Computed values

formula & symmetry & case & method & remark & result \\
\hline
germanium & - & complex formed by an interstitial H atom and Sn on a lattice site (H$_\text{i}$–Sn$_\text{Ge}$), net spin 1 μB at charge 0 and 0 μB at charge -1 & DD-r²SCAN + one-dimensional multiphonon theory with HSE06 coupling & one charge is never the lowest (negative U); from an extrapolated curve; other routes probably dominate; such values missed their lab check badly, and real capture can be far faster & electron-capture cross section of the 0 charge state at 300 K, direct multiphonon process 4.8e-20 cm² \\
the gas-phase reaction SiMe3(NH2) → SiMe2(NH2) + Me & - & - & a collision-limit estimate on ωB97M-V//PBE0-D3(BJ) & not checked against measurements & upper-bound log10 k(p→∞) at 200 °C, with k in s⁻¹ -24.6; upper-bound log10 k(p→∞) at 300 °C, with k in s⁻¹ -17.1; upper-bound log10 k(p→∞) at 400 °C, with k in s⁻¹ -11.9 \\
shorted metal-ferroelectric-metal structure of Pca2_1 Hf$_{0.5}$Zr$_{0.5}$O$_{2}$(001) with Zr-terminated ZrN(111) as top and bottom electrodes & - & 8 cation planes thick, ordered alloy, rock-salt ZrN strained to fit the film, abrupt single-domain model, polarization counted from cubic fluorite, planes counted from the interface that the polarization points away from & r²SCAN+rVV10 & not checked against measurements; the electrode is strained by up to 6.7% & out-of-plane component of the cation–anion relative polar displacement for cation layer 2 0.24 Å; out-of-plane component of the cation–anion relative polar displacement for cation layer 3 0.25 Å; out-of-plane component of the cation–anion relative polar displacement for cation layer 4 0.25 Å; out-of-plane component of the cation–anion relative polar displacement for cation layer 5 0.25 Å; out-of-plane component of the cation–anion relative polar displacement for cation layer 6 0.24 Å; out-of-plane component of the cation–anion relative polar displacement for cation layer 7 0.23 Å \\
Mg4Rh7P6 & Im-3m & r2SCAN structure & PBEsol & - & ⟨v$_{F}$⟩ 3.50 ×10⁵ m/s \\
beta1-NiZn & P4/mmm & averaged over orientations, single crystal with fully diffuse surfaces & PBEsol + a Boltzmann size-effect model & not checked against measurements; its bulk resistivity comes from a calculation that missed its lab check & resistivity of a 5 nm wide square wire at 295 K 25.7 μΩ cm; resistivity of a 10 nm wide square wire at 295 K 14.9 μΩ cm; resistivity of a 20 nm wide square wire at 295 K 9.33 μΩ cm; resistivity of a 50 nm wide square wire at 295 K 5.99 μΩ cm \\
ethylenediamine-promoted Ge–Si bond hydrolysis of the SiGe cluster model GeH$_{2}$(SiH$_{3}$)-SiH$_{3}$ in water & - & 3 further explicit waters, etchant at 1 mol/L, direct path with no adduct & ωB97M-V/C-PCM//B3LYP-D4 & this method missed its lab check; no saddle was found, so a constrained structure stands in for it & Gibbs energy at 25 °C of transition state 1 (Ge–O formation with Ge–Si scission) with respect to the infinitely separated reactants 149.7 kJ/mol \\
amorphous In-Ga-Zn oxide (In:Ga:Zn = 10:1:1) & - & O atom (bonded to 3 In and 1 Zn; 3.84 Å from the defect) at an O vacancy (charge +2; the missing O was bonded to 4 In; nearest metals In at 2.1 Å, In at 2.4 Å, In at 2.6 Å, In at 2.6 Å and Zn at 3.4 Å) & LAK on r²SCAN geometries & such values missed their lab check; a learned potential made the glass & C_Q(¹⁷O) -2.69 MHz \\
cyclo[CCCHCHCH](ads) on CoAl(110), Al/Co-terminated & - & - & rev-vdW-DF2 & - & minimum bond length from adsorbed-species carbon to surface cobalt 1.95 Å; minimum bond length from adsorbed-species carbon to surface aluminum 2.15 Å; longest C–C bond in the adsorbed species 1.53 Å; intra-adsorbate C–H bond length 1.09 Å \\
Si$_{2}$Cl$_{6}$ on fluorinated monoclinic HfO$_{2}$($\bar{1}$11) with 18.3 F/nm² & - & coverage 0.76 per nm², intact & RPBE-D3//r²SCAN+rVV10 & not checked against measurements; the surface is metastable, as it has a lower form & adsorption energy, defined as E(adsorbate/surface) − E(surface) − E(free adsorbate) -0.46 eV \\
bare a-Al$_{2}$O$_{3}$ & - & C atom (in C2H6Al; bonded to 3 H and Al, and to Al of the surface) of reacted AlMe2Cl (split into C2H6Al (on Al and O) and Cl (on Al)), coverage 0.90 per nm² & r²SCAN on r²SCAN+rVV10 geometries & one small patch, and a learned potential made the glass; other products may be lower & ground-state Bader charge of C -0.92 e; final-state partial charge on C from Bader analysis, including the charge of the core hole -1.50 e; number of electrons gained by the adsorbate on core-hole formation from Bader analysis, which overestimates the charge transfer 0.14 \\
In-Ga-Zn oxide (amorphous, 3:2:1 metal atomic ratio) & - & O atom (bonded to 3 In; 3.57 Å from the defect) at an O vacancy holding two H (charge +2; as one H on metal and a hydroxyl; the missing O was bonded to 2 In, 1 Ga and 1 Zn; nearest metals Ga at 1.9 Å, Zn at 2.4 Å, In at 2.7 Å, In at 3.0 Å and In at 3.7 Å) & HSE06 on r²SCAN geometries & such values missed their lab check; a learned potential made the glass & C_Q(¹⁷O) 4.79 MHz \\
monoclinic ZrO2 & P21/c & Ge on Zr's site, net spin 0 μB at charge 0 and 1 μB at charge -1 & r2SCAN & one charge is never the lowest (negative U); the host also self-traps holes; such values missed their lab check & emission FWHM at 0 K for hole capture in charge state -1 0.48 eV \\
the aqueous cleavage of the Si-N bond of Si(NH2)3-NHSi(OH)3 (a cluster model of silicon nitride) by HF with H3O⁺ & - & 3 further explicit waters, etchant at 1 mol/L, its parts already together, associative path & r²SCAN-D4/SMD//B3LYP-D4 & this method missed its lab check & Gibbs free energy of association of the separated reactants into the reactant complex at 25 °C -37.0 kJ/mol; Gibbs free energy of the first transition state (Si-F bond formation) relative to the separated reactants at 25 °C -26.9 kJ/mol; ΔG(INT1, adduct) at 25 °C relative to separated reactants -118.4 kJ/mol; Gibbs energy of the Si–O bond-forming transition state (TS2) at 25 °C measured from the reactants at infinite separation -66.4 kJ/mol; G(INT2, adduct) − G(separated reactants) at 25 °C -84.0 kJ/mol; Gibbs free energy of the third intermediate (adduct) relative to the separated reactants at 25 °C -100.6 kJ/mol \\
In-Ga-Zn oxide (amorphous, 1:2:1 metal atomic ratio) & - & O atom (neighbours Ga at 1.89 Å (which has 5 O), In at 2.10 Å (5 O), In at 2.18 Å (6 O)), defect-free, quenched sample 2, 1 eV broadening, energy scale calibrated to ZnO's measured peak & LAK with a full core hole on r²SCAN geometries & not checked against measurements; a learned potential made the glass & maximum cross-section σ$_{max}$ of the 1st of 3 O K-edge absorption peaks 1.16 Mb; absolute height of the 2nd of 3 peaks in the oxygen K-edge absorption spectrum 0.70 Mb; O K-edge XANES intensity at the top of peak 3 of 3 (as a cross section) 0.57 Mb \\
gas-phase dissociation TiCp2Cl2 → TiCp2Cl + Cl & - & - & ωB97M-V//ωB97X-D3(BJ) & not checked against measurements & ΔE$_{diss}$(0 K) 2.96 eV \\
gas-phase reaction Mo(MeCp)(CO)(NO) + HOSiH2OSiH2OH → MoH(OSiH2OSiH2OH)(MeCp)(CO)(NO) & - & second reactant: a molecular model of a pair of neighbouring silanols; surface modeled: silica & r²SCAN-D4//ωB97X-D3(BJ) & not checked against measurements; a proton relay through the neighboring OH wasn't searched, and can be far lower & 298 K activation enthalpy for the singlet channel measured from the separated-reactant asymptote -66.3 kJ/mol \\